Simulation summary

With r²SCAN, we obtain for the Σ3 (110)/(114)[1-10] asymmetric tilt grain boundary in fluorite CoSi2 (remark: a lower structure may exist) a nearest-neighbour Co–Co spacing (minimum) of 2.48 Å, a nearest-neighbour Co–Si spacing (minimum) of 2.11 Å and a nearest-neighbour Si–Si spacing (minimum) of 2.42 Å.